Calculated properties

Compound & Space group & Case & Functional & Remark & Result \\
\hline
GaN & - & lithium in an interstitial position neighboring a substitutional manganese impurity at the gallium site, in its lowest form at each charge & r2SCAN meta-GGA & the pair may not be bound; not checked against measurements & lowest principal value of the elastic dipole (positive if it expands the crystal) (charge +2, Fermi level at the valence band top) 1.0 eV; middle principal value of the elastic dipole (positive if it expands the crystal) (charge +2, Fermi level at the valence band top) 8.0 eV; highest principal value of the elastic dipole (positive if it expands the crystal) (charge +2, Fermi level at the valence band top) 12.6 eV \\
tetragonal rutile O₂Sn & - & substitutional cadmium impurity at the tin site, in its lowest form at each charge & r2SCAN meta-GGA & not checked against measurements & lowest principal value of the elastic dipole (positive if it expands the crystal) (charge -2, Fermi level at the valence band top) 10.4 eV; middle principal value of the elastic dipole (positive if it expands the crystal) (charge -2, Fermi level at the valence band top) 15.4 eV; highest principal value of the elastic dipole (positive if it expands the crystal) (charge -2, Fermi level at the valence band top) 16.8 eV \\
monoclinic HfO2 & P21/c & C on O's site next to Sn on Hf's site, in its lowest form at each charge & DD-r²SCAN & not checked against measurements & lowest principal value of the elastic dipole (positive if it expands the crystal) (charge -2, Fermi level at the valence band top) 5.1 eV; middle principal value of the elastic dipole (positive if it expands the crystal) (charge -2, Fermi level at the valence band top) 13.6 eV; highest principal value of the elastic dipole (positive if it expands the crystal) (charge -2, Fermi level at the valence band top) 21.6 eV \\
diamond cubic Si & Fd-3m & N on Si's site next to Te on Si's site, in its lowest form at each charge & DD-r²SCAN & - & lowest principal value of the elastic dipole (positive if it expands the crystal) (charge +1, Fermi level at the valence band top) -13.2 eV; middle principal value of the elastic dipole (positive if it expands the crystal) (charge +1, Fermi level at the valence band top) -13.2 eV; highest principal value of the elastic dipole (positive if it expands the crystal) (charge +1, Fermi level at the valence band top) 9.3 eV \\
hafnon (HfO₄Si) & - & beryllium in an interstitial position, in the lowest form on its migration path & r2SCAN meta-GGA & not checked against measurements & lowest principal value of the elastic dipole (positive if it expands the crystal) (charge +2, Fermi level at the valence band top) 3.6 eV; middle principal value of the elastic dipole (positive if it expands the crystal) (charge +2, Fermi level at the valence band top) 6.1 eV; highest principal value of the elastic dipole (positive if it expands the crystal) (charge +2, Fermi level at the valence band top) 7.2 eV \\
BN & F4̄3m & substitutional beryllium impurity at the boron site neighboring a substitutional beryllium impurity at the boron site, in its lowest form at each charge & HSE06 hybrid DFT & the pair may not be bound; not checked against measurements & lowest principal value of the elastic dipole (positive if it expands the crystal) (charge -2, Fermi level at the valence band top) 13.4 eV; middle principal value of the elastic dipole (positive if it expands the crystal) (charge -2, Fermi level at the valence band top) 14.8 eV; highest principal value of the elastic dipole (positive if it expands the crystal) (charge -2, Fermi level at the valence band top) 15.7 eV \\
cubic Y2O3 & Ia-3 & interstitial C, in the lowest form on its migration path & HSE06 hybrid DFT & a rival form or path lies close; not checked against measurements & lowest principal value of the elastic dipole (positive if it expands the crystal) (charge -2, Fermi level at the valence band top) 6.0 eV; middle principal value of the elastic dipole (positive if it expands the crystal) (charge -2, Fermi level at the valence band top) 8.6 eV; highest principal value of the elastic dipole (positive if it expands the crystal) (charge -2, Fermi level at the valence band top) 20.5 eV \\
theta-NTa & - & vacancy on the tantalum sublattice neighboring a substitutional silver impurity at the tantalum site, in the lowest form on its migration path & GGA-PBEsol & not checked against measurements & lowest principal value of the elastic dipole (positive if it expands the crystal) -20.9 eV; middle principal value of the elastic dipole (positive if it expands the crystal) 3.8 eV; highest principal value of the elastic dipole (positive if it expands the crystal) 4.1 eV \\
beta-N₄Si₃ & - & substitutional hafnium impurity at the silicon site neighboring a substitutional hafnium impurity at the silicon site, in its lowest form at each charge & HSE06 hybrid DFT & the supercell may bias an open shell's anisotropy; not checked against measurements & lowest principal value of the elastic dipole (positive if it expands the crystal) (charge -1, Fermi level at the valence band top) 28.5 eV; middle principal value of the elastic dipole (positive if it expands the crystal) (charge -1, Fermi level at the valence band top) 39.4 eV; highest principal value of the elastic dipole (positive if it expands the crystal) (charge -1, Fermi level at the valence band top) 54.7 eV \\
α-quartz GeO₂ & - & substitutional magnesium impurity at the germanium site, in its lowest form at each charge & r2SCAN meta-GGA & not checked against measurements & lowest principal value of the elastic dipole (positive if it expands the crystal) (charge -2, Fermi level at the valence band top) -0.7 eV; middle principal value of the elastic dipole (positive if it expands the crystal) (charge -2, Fermi level at the valence band top) 0.6 eV; highest principal value of the elastic dipole (positive if it expands the crystal) (charge -2, Fermi level at the valence band top) 3.1 eV \\
monoclinic O₂Zr & P2₁/c & substitutional niobium impurity at the zirconium site neighboring a substitutional carbon impurity at the oxygen site, in its lowest form at each charge & DD-r²SCAN & not checked against measurements & lowest principal value of the elastic dipole (positive if it expands the crystal) (charge -1, Fermi level at the valence band top) -1.3 eV; middle principal value of the elastic dipole (positive if it expands the crystal) (charge -1, Fermi level at the valence band top) 1.6 eV; highest principal value of the elastic dipole (positive if it expands the crystal) (charge -1, Fermi level at the valence band top) 5.3 eV \\
theta-Al₂O₃ & - & silicon in an interstitial position, in the lowest form on its migration path & r2SCAN meta-GGA & not checked against measurements & lowest principal value of the elastic dipole (positive if it expands the crystal) (charge 0) 7.0 eV; middle principal value of the elastic dipole (positive if it expands the crystal) (charge 0) 23.2 eV; highest principal value of the elastic dipole (positive if it expands the crystal) (charge 0) 47.2 eV \\
low quartz (O₂Si) & - & sodium in an interstitial position neighboring a substitutional gallium impurity at the silicon site, in its lowest form at each charge & DD-r²SCAN & not checked against measurements & lowest principal value of the elastic dipole (positive if it expands the crystal) (charge 0) 2.6 eV; middle principal value of the elastic dipole (positive if it expands the crystal) (charge 0) 4.2 eV; highest principal value of the elastic dipole (positive if it expands the crystal) (charge 0) 10.4 eV \\
diamond-cubic Ge & Fd-3m & Rh on Ge's site, in its lowest form at each charge & r2SCAN meta-GGA & the spin is unsure & lowest principal value of the elastic dipole (positive if it expands the crystal) (charge -1, Fermi level at the valence band top) -7.7 eV; middle principal value of the elastic dipole (positive if it expands the crystal) (charge -1, Fermi level at the valence band top) -5.9 eV; highest principal value of the elastic dipole (positive if it expands the crystal) (charge -1, Fermi level at the valence band top) 8.3 eV \\
wurtzite BeO & - & potassium in an interstitial position, in the lowest form on its migration path & r2SCAN meta-GGA & not checked against measurements & lowest principal value of the elastic dipole (positive if it expands the crystal) (charge +1, Fermi level at the valence band top) 31.6 eV; middle principal value of the elastic dipole (positive if it expands the crystal) (charge +1, Fermi level at the valence band top) 34.9 eV; highest principal value of the elastic dipole (positive if it expands the crystal) (charge +1, Fermi level at the valence band top) 42.4 eV \\
cubic SZn & - & hydrogen in an interstitial position neighboring a substitutional silver impurity at the zinc site, in its lowest form at each charge & r2SCAN meta-GGA & not checked against measurements & lowest principal value of the elastic dipole (positive if it expands the crystal) (charge 0) 6.7 eV; middle principal value of the elastic dipole (positive if it expands the crystal) (charge 0) 7.9 eV; highest principal value of the elastic dipole (positive if it expands the crystal) (charge 0) 7.9 eV \\